DFT results

compound & space group & system & method & calculated bandgap energy [eV] \\
\hline
Hf6CN5 & C2/m, #12 & (100) slab, t_film = 20.3 Å & DFT-LDA & 0.00 \\
RuZr5 & C2/m, #12 & (100) slab, t_film = 5.1 Å & HSE & 0.00 \\
Hf3RuPd2 & P4/mmm & - & r2SCAN-L & 0.00 \\
YPd2Ge2 & I4/mmm & (100) surface, 6.3 Å film & HSE & 0.00 \\